Simulation summary

Crystal, System, Method, Remark, Result
amorphous In-Ga-Zn oxide (In:Ga:Zn = 5:1:3), "O atom (bonded to 3 In and 1 Zn; to 4 In and 1 Zn without the defect; 3.01 Å from the defect) at an O vacancy (charge 0; the missing O was bonded to 2 In and 2 Zn; nearest metals Zn at 1.5 Å, In at 1.9 Å, In at 2.0 Å, Zn at 2.9 Å and Zn at 3.5 Å)", LAK on r2SCAN geometries, such values missed their lab check; a learned potential made the glass; the structure isn't a minimum in HSE06, oxygen-17 quadrupolar coupling C_Q 2.79 MHz
N diffusion along the Σ7 (321)[-111] symmetric tilt grain boundary in fcc Ir, -, RPBE, the same calculation in r2SCAN missed its lab check, "relative energy of substitutional N, referenced to the most stable N state there 0.43 eV; excess energy of N on an interstitial site over the most favorable N configuration there 0.00 eV"
the gas-phase protolysis Co(EtCp)2 + N2H4 → Co(NH2NH)(EtCp) + EtCpH, EtCpH: 1-ethylcyclopentadiene, PBE0-D3(BJ)//ωB97X-D3(BJ), the same calculation in ωB97M-V missed its lab check on transition metals' reaction enthalpies, enthalpy change from reactants to products at 298 K 100.5 kJ/mol
an extra Ga atom in amorphous Ti42Si8N50, "relaxed from the largest voids, mean over sites", PBEsol on r2SCAN geometries, the same calculation in r2SCAN missed its lab check; a learned potential made the glass; the glass settled further at some sites; other atoms move most in some hops; single hops understate the barrier to diffusion, "minimum single-hop barrier 1.83 eV; insertion energy at the transition state of the easiest hop, with respect to bulk Ga 1.93 eV"